DFT results

[GFN1-xTB (tight binding)] hcp Ag in No. 194, ε_biax = -2.4% in the (0001) plane: lowest optical phonon at the zone centre (negative if imaginary) = 54.79 cm⁻¹
[PET-OMat-S (machine-learned potential)] YSc₂InN₄ in No. 119: lowest optical phonon at the zone centre (negative if imaginary) = 115.2 cm⁻¹
[PBEsol] Cu2O in Pn-3m, -1.5% biaxial strain in the (001) plane: lowest optical phonon at the zone centre (negative if imaginary) = 65.29 cm⁻¹
[PBE] Ta₂AsP in No. 44, uniaxial strain ε = +1.5% along [010]: lowest optical phonon at the zone centre (negative if imaginary) = 127.4 cm⁻¹